Task: estimate the r²SCAN result for a Ga atom (with a share of the trapped electrons; neighbours O at 1.84, 1.85 and 1.89 Å; nearest metal Zn at 2.57 Å; 1.68 Å from the defect) at an O vacancy (charge 0; the missing O was bonded to 1 In, 1 Ga and 1 Zn; nearest metals Zn at 1.4 Å, Ga at 1.7 Å, In at 1.9 Å, Zn at 2.8 Å and Zn at 3.4 Å) in low-density a-InGaZnO4 (ρ = 5.53 g/cm³) (remark: such values missed their lab check; a learned potential made the glass).
Answer: ⁷¹Ga NMR quadrupolar coupling parameter C_Q 21.1 MHz and η_Q 0.28

Task: estimate the RPBE//rev-vdW-DF2 result for the dissociation of adsorbed BHCl into adsorbed BCl and H on Rh(111) (remark: not checked against measurements).
Answer: reaction energy for separately adsorbed reactants and products -1.02 eV

Task: estimate the rev-vdW-DF2 result for the reaction Rh(acac)* + H* → Rh* + Hacac* on Si-terminated MnP-type RhSi(011) (axes b < a < c) (Hacac: acetylacetone (enol), acac: acetylacetonate) (remark: this method missed its lab check; the saddle is only one stage's, and another may be higher; the barrier may be far too high, as the path may not begin at the reactant's lowest pose; DFT didn't follow the whole path).
Answer: activation barrier from reactants adsorbed at infinite separation 1.82 eV

Task: estimate the r2SCAN molecular dynamics result for one impact of a neutral 8 eV He atom on bare W(100) (incident along the normal, on a line that passes 0.77 Å from W at the top and 1.23 Å from W 1.5 Å below the top, slab at 0 K, depths below the host's highest atom, negative above it) (remark: one trajectory, not a mean).
Answer: r(projectile–nearest atom) at t = 20.1 fs 1.99 Å, r(projectile–nearest atom) at t = 23.9 fs 2.55 Å, r(projectile–nearest atom) at t = 31.1 fs 2.17 Å, r(projectile–nearest atom) at t = 37.9 fs 2.53 Å, r(projectile–nearest atom) at t = 41.3 fs 2.93 Å and r(projectile–nearest atom) at t = 48.1 fs 3.93 Å

Q: What does HSE06 give for a phosphorus–indium divacancy in zincblende InP (charge -1, spin 1/2, about C3v symmetry, nucleus: P with 4 In at 2.53 to 2.58 Å, 2.53 Å from the atom with the most spin, mean of 3 alike) (remark: this charge is never the stable one)?
A: The atomic spin population (Voronoi partitioning) is 0.033 electrons, the s contribution to the site's PAW-sphere spin magnetisation is 0.002 electrons, the p-projected spin magnetization within the atom's PAW sphere is 0.014 electrons and the d-orbital spin population in the atom's PAW sphere is 0.001 electrons.

Q: What does r2SCAN on r2SCAN+rVV10 geometries give for a C atom (bonded to H and 2 C; one of 2 alike) of intact adsorbed pyrrole on hydroxylated monoclinic HfO2(-111), with 2.3 terminal OH and 2.3 bridging OH per nm² (coverage 0.76 per nm²)?
A: The ground-state partial charge on C from Bader analysis is 0.11 e, the net Bader charge of the core-ionized carbon atom, core-hole charge included is -1.21 e, the increase in the adsorbate's Bader electron population with the core hole (an overestimate of the charge transfer) is 0.13 and the initial-state ΔBE(C 1s) range across like atoms (max − min) is 0.17 eV.

Q: What does r2SCAN on r2SCAN+rVV10 geometries give for a surface F atom (bonded to Al; level with the adsorbate-free surface's top heavy atom; one of 3 alike) beside intact adsorbed HfCl4 on partially F-terminated AlN(0001) (three F to every four top Al atoms) (adsorbed at an areal density of 1.00/nm²) (remark: the slab has an unscreened polarization field; a bond of the surface opens)?
A: The ground-state partial charge on F from Bader analysis is -0.85 e, the net Bader charge of the core-ionized fluorine atom, core-hole charge included is -0.01 e and the initial-state ΔBE(F 1s) range across like atoms (max − min) is 0.20 eV.

Task: estimate the r²SCAN result for a Zn atom (bonded to 4 O; 3.75 Å from the defect) at interstitial H (charge +1; as a hydroxyl; nearest metals In at 2.6 Å, In at 2.6 Å, In at 2.7 Å, Ga at 2.8 Å and In at 3.0 Å) in amorphous In-Ga-Zn-O (In:Ga:Zn = 4:2:3) (remark: such values missed their lab check; a learned potential made the glass).
Answer: electric quadrupole interaction constant C_Q(⁶⁷Zn) -31.7 MHz and η_Q 0.67